{"formula": "single MoS2 sheet", "case": "one impact of a neutral 25 eV N atom, incident along the normal, on a line that passes 1.44 Å from S at the top and 1.89 Å from S at the top, slab at 0 K", "xc": "RPBE molecular dynamics", "remark": "not checked against measurements; one trajectory, not a mean", "kinetic energy of the transmitted N [eV]": 19.49, "share of its energy that the transmitted N keeps [%]": 77.9}